First-principles data

formula, symmetry, case, method, remark, result
Ca₅AuSi₂, #69, -, HSE06, "doubtful: the average over energy may be far from the value at the Fermi level itself, and can even change the other way", electronic DOS in a window of about ±0.4 eV centered on the Fermi energy 0.428 states/eV per atom
W2TiMoSi4, Pmm2, -, PBEsol, -, electronic DOS in a window of about ±0.4 eV centered on the Fermi energy 0.529 states/eV per atom
LaRuCoB₂, #119, "neutral La_Co, 25 atoms per supercell", r2SCAN, -, electronic DOS in a window of about ±0.4 eV centered on the Fermi energy 0.422 states/eV per atom
La₂Pd₃AlSi₄, #115, "neutral La_Pd (5-fold site), 30 atoms per supercell", PBEsol, -, electronic DOS in a window of about ±0.4 eV centered on the Fermi energy 0.411 states/eV per atom
HfWMo2Si8, Cmmm, "neutral Si vacancy (next to 1 Hf, 4 Mo and 5 Si), 24-atom cell", BLYP, -, electronic DOS in a window of about ±0.4 eV centered on the Fermi energy 0.424 states/eV per atom
titanium trifluoride (TiF₃), #221, "Hf_Ti, 1 in every 8 substituted", r2SCAN, -, electronic DOS in a window of about ±0.4 eV centered on the Fermi energy 0.480 states/eV per atom; electron spin polarization in an energy window around EF 99.96 %; total spin moment ms of the cell 8 μB; maximum atom-resolved spin moment 0.960 μB
Ta₃In, #223, "Cd_In, 1 in every 8 substituted", rev-vdW-DF2, -, electronic DOS in a window of about ±0.4 eV centered on the Fermi energy 1.232 states/eV per atom
Zr₅Sn₃N, #193, "neutral Zrᵢ, 36 atoms per supercell", r²SCAN+SOC, -, electronic DOS in a window of about ±0.4 eV centered on the Fermi energy 0.492 states/eV per atom
Mg₅RhCu₄, #123, "neutral V_Cu (14-fold site), 40 atoms per supercell", r2SCAN, -, electronic DOS in a window of about ±0.4 eV centered on the Fermi energy 0.306 states/eV per atom
HfTe₄, #15, "I_Te, 1 in every 24 substituted", MS-B86bl, -, electronic DOS in a window of about ±0.4 eV centered on the Fermi energy 0.259 states/eV per atom
LaIr₂CoAl₄, #166, "Fe_Ir, 1 in every 8 substituted", r2SCAN, -, electronic DOS in a window of about ±0.4 eV centered on the Fermi energy 0.455 states/eV per atom
Hf₂Te₃, #148, "neutral Nᵢ, 30 atoms per supercell", MS1, -, electronic DOS in a window of about ±0.4 eV centered on the Fermi energy 0.425 states/eV per atom
Ag₅Cu₃, #25, "Au_Cu (site 2 of 2), 1 in every 12 substituted", BEEF-vdW, -, electronic DOS in a window of about ±0.4 eV centered on the Fermi energy 0.269 states/eV per atom
AlB2-type niobium diboride, -, -, r2SCAN, -, electronic DOS in a window of about ±0.4 eV centered on the Fermi energy 0.335 states/eV per atom
FeRh₃Al₂, #123, -, r²SCAN+rVV10, -, electronic DOS in a window of about ±0.4 eV centered on the Fermi energy 0.399 states/eV per atom; electron spin polarization in an energy window around EF -46.52 %; maximum atom-resolved spin moment 3.441 μB
Pd2AgCuIn, R3m, "Hg substituting for Ag, 1 in 7", HSE06, -, electronic DOS in a window of about ±0.4 eV centered on the Fermi energy 0.298 states/eV per atom